{"compound": "Mg₂Si", "space_group": "Fm3̄m", "system": "uniaxial strain ε = -1.5% along [001]", "method": "PBEsol", "mass density [g/cc]": 2.034, "mean distance to the closest neighbouring atom [Å]": 2.730, "shortest Si–X distance (X in the first shell) [Å]": 2.730, "d_max from Si to its first coordination shell [Å]": 2.730, "⟨ε_⊥⟩ [%]": 0.264, "lab value": "unstrained Mg2Si (fluorite, Fm-3m): density 1.95 g/cm³ (calculated from lattice constant)"}